Computed values

Formula; Space group; System; Theory; Longitudinal sound velocity vl (polycrystalline) [km/s]; Transverse wave speed cT in a polycrystalline solid [km/s]; Debye temperature derived from elastic moduli [K]
In₃GaO; Pm3̄m; on the lattice of Y3GaO; MACE-MPA-0 (machine-learned potential); 2.550; 1.127; 137.4